Computed values

DFT-HSE06 predicts that interstitial F complexed with interstitial H (F_i–H_i) in monoclinic hafnium(IV) oxide (charge -1, spin 1/2, about C1 symmetry, nucleus: Hf with 7 O at 2.07 to 2.25 Å, 3.19 Å from the atom with the most spin) (remark: this charge is never the stable one) has a net unpaired spin inside the atomic Voronoi polyhedron of 0.158 electrons, a net s-electron spin within the atom's projector augmented-wave sphere of 0.001 electrons, a PAW-sphere p spin population of the atom of 0.002 electrons and a d-orbital spin population in the atom's PAW sphere of 0.132 electrons.

r2SCAN-D4//ωB97X-D3(BJ) gives the gas-phase dissociation AcOtBu → CH3C(O)OC(CH3)2 + CH3 (parent molecule: tert-butyl acetate) (remark: not checked against measurements) a dissociation energy at 0 K of 3.30 eV.

rev-vdW-DF2 gives an ordered monolayer of the silanetriol C8H20O3Si (O-H* + R-Si(OH)3 → O-Si(OH)2R* + H2O, R = octyl) on SiO2(101) (α-cristobalite, 4.9 single Si-OH/nm²) (coverage 2.45 molecules nm⁻², 1 per surface cell) (remark: this kind of calculation missed its lab check; such tilts were far too large; the silanes aren't cross-linked) a polar angle of the tail axis measured from the substrate normal of 63 degrees.

DFT-HSE06 gives Ba on C's site in C (space group Fd-3m) (neutral) (remark: from a small supercell, whose images affect the defect strongly) a d(Ba–C) to the closest C atom of 1.90 Å, a Ba–C stretching force constant for the nearest C atom of 22.7 eV/Å², a Ba–C distance (2nd to 4th nearest C atoms) of 2.05 Å and a k_stretch(Ba–C) for the 2nd–4th closest C atoms to Ba of 18.8 eV/Å².

LDA on r2SCAN+rVV10 geometries gives the 5-cation-layer free-standing (10-10) slab of hexagonal wurtzite ZnO (P63mc) (clean surface) (remark: not checked against measurements) a γ_surf (mean of both faces) of 1.13 J/m^2, an energy relative to bulk wurtzite (P63mc) of 237.5 meV per cation and an absolute difference in E_vac between the top and bottom surfaces of 0.01 eV.

DFT-r2SCAN gives a Ga atom (bonded to 4 O; to 5 O without the defect; 2.58 Å from the defect) at interstitial H (charge +1; as a hydroxyl; nearest metals Ga at 2.3 Å, Ga at 2.6 Å, In at 2.7 Å, Ga at 2.9 Å and Ga at 3.1 Å) in InGaZnO4 (amorphous, low density, 4.75 g/cm³) (remark: such values missed their lab check; a learned potential made the glass; includes a lasting rearrangement of the glass) a ⁷¹Ga quadrupole coupling constant (C_Q) of -34.7 MHz and a quadrupolar asymmetry of 0.68.

HSE06 on r2SCAN geometries predicts that an O atom (bonded to 4 In; to 3 In without the defect; 3.87 Å from the defect) at an O vacancy (charge +2; the missing O was bonded to 2 In and 1 Zn; nearest metals In at 2.1 Å, Zn at 2.2 Å, In at 2.6 Å, In at 3.3 Å and In at 3.4 Å) in amorphous indium gallium zinc oxide with an atomic ratio of In:Ga:Zn = 10:1:1 (remark: such values missed their lab check; a learned potential made the glass) has a nuclear quadrupole coupling constant C_Q of ¹⁷O of 4.09 MHz.

DFT-r2SCAN predicts that moly disilicide (MoSi2) (space group I4/mmm) (C11b-type, [001] tensile test with a constant 2 GPa hydrostatic tensile preload, lateral and shear stresses relaxed, stress and strain zeroed at the preload) has an interatomic distance of the most elongated Mo-Si neighbor pair at 0% strain in tension of 2.629 Å, an interatomic distance of the most elongated Mo-Si neighbor pair at 1% strain in tension of 2.658 Å, an interatomic distance of the most elongated Mo-Si neighbor pair at 2.5% strain in tension of 2.700 Å, an interatomic distance of the most elongated Mo-Si neighbor pair at 5% strain in tension of 2.774 Å and an interatomic distance of the most elongated Mo-Si neighbor pair at 7.5% strain in tension of 2.852 Å.